Compound	Symmetry	Case	Theory	Result	observed
boron monoselenide	P3̄m1	-	PBEsol on HSE06 bands+SOC	electron mobility (directional average, 300 K) 430.9 cm²/Vs; electron mobility (⊥ c, 300 K) 466.2 cm²/Vs; c-axis electron mobility at 300 K 360.4 cm²/Vs	-
Ca₃S₂Te	P3̄m1	-	PBEsol on HSE06 bands+SOC	electron mobility (directional average, 300 K) 73.64 cm²/Vs; electron mobility (⊥ c, 300 K) 74.84 cm²/Vs; c-axis electron mobility at 300 K 71.24 cm²/Vs; orientation-averaged mobility of holes at 300 K 33.03 cm²/Vs; μ_h in the basal plane at 300 K 46.74 cm²/Vs; hole mobility parallel to c at T = 300 K 5.603 cm²/Vs	-
ZnO	I4cm	-3% biaxial strain in the (110) plane	PBEsol on HSE06 bands+SOC	electron mobility (directional average, 300 K) 173.9 cm²/Vs; electron mobility μ_n (avg. in strained plane, T = 300 K) 160.9 cm²/Vs; electron mobility μ_e normal to the strain plane at 300 K 199.9 cm²/Vs	unstrained ZnO (adamantine, P63mc): electron mobility = 200 cm²/(V s) (300 K, Hall mobility)
BeZnO2	I-42d	+0.5% biaxial strain in the (100) plane	PBEsol on HSE06 bands+SOC	electron mobility (directional average, 300 K) 181.9 cm²/Vs; electron mobility μ_n (avg. in strained plane, T = 300 K) 176.1 cm²/Vs; electron mobility μ_e normal to the strain plane at 300 K 193.6 cm²/Vs	-